Computed values

Compound	Space group	Theory	Result
C8H14CuO12	P21	r2SCAN+rVV10	mean Bader charge (Cu) 1.31 e; mean Bader charge (H) 0.41 e; mean Bader charge (C) 0.97 e; mean Bader charge (O) -1.24 e
F7HgK3	Cm, monoclinic	DFT-r2SCAN	mean Bader charge (K) 0.90 e; mean Bader charge (Hg) 1.72 e; mean Bader charge (F) -0.63 e
AuScTe2	P21/c	r2SCAN+rVV10	mean Bader charge (Au) -0.61 e; mean Bader charge (Sc) 1.67 e; mean Bader charge (Te) -0.53 e
Al2Rh5Si	Pbam, orthorhombic	DFT-r2SCAN	mean Bader charge (Rh) -1.04 e; mean Bader charge (Al) 2.09 e; mean Bader charge (Si) 1.02 e
PtSr2	C2/m, monoclinic	r2SCAN+rVV10	mean Bader charge (Sr) 0.98 e; mean Bader charge (Pt) -1.95 e
Ca2Au4Zn3	Cmce	DFT-r2SCAN	mean Bader charge (Ca) 1.44 e; mean Bader charge (Au) -0.96 e; mean Bader charge (Zn) 0.32 e
PbSe	P63/mmc	r2SCAN+rVV10	mean Bader charge (Pb) 0.93 e; mean Bader charge (Se) -0.93 e
AsNi6P	Amm2, orthorhombic	DFT-r2SCAN	mean Bader charge (Ni) 0.09 e; mean Bader charge (As) -0.21 e; mean Bader charge (P) -0.33 e
GaMn2Pd9	P4/mmm, tetragonal	DFT-r2SCAN	mean Bader charge (Mn) 0.97 e; mean Bader charge (Pd) -0.29 e; mean Bader charge (Ga) 0.69 e
Ca4SSe3	P4/mmm, tetragonal	r2SCAN+rVV10	mean Bader charge (Ca) 1.50 e; mean Bader charge (Se) -1.49 e; mean Bader charge (S) -1.54 e
La2O6VZn	P21/c, monoclinic	r2SCAN+U	mean Bader charge (La) 2.16 e; mean Bader charge (Zn) 1.37 e; mean Bader charge (V) 2.19 e; mean Bader charge (O) -1.31 e
Au4Ta	I4/mmm, tetragonal	DFT-r2SCAN	mean Bader charge (Ta) 1.24 e; mean Bader charge (Au) -0.31 e
CdCoO7P2	P1, triclinic	r2SCAN+U	mean Bader charge (Cd) 1.44 e; mean Bader charge (Co) 1.52 e; mean Bader charge (P) 3.89 e; mean Bader charge (O) -1.53 e
Sc2Pt4AlGe	Amm2	DFT-r2SCAN	mean Bader charge (Sc) 1.70 e; mean Bader charge (Pt) -1.42 e; mean Bader charge (Al) 1.98 e; mean Bader charge (Ge) 0.31 e
Zr8NS2	C2/m	DFT-r2SCAN	mean Bader charge (Zr) 0.67 e; mean Bader charge (N) -1.96 e; mean Bader charge (S) -1.68 e
CrFe5Ta6	Cmmm, orthorhombic	DFT-r2SCAN	mean Bader charge (Ta) 0.76 e; mean Bader charge (Cr) -0.35 e; mean Bader charge (Fe) -0.85 e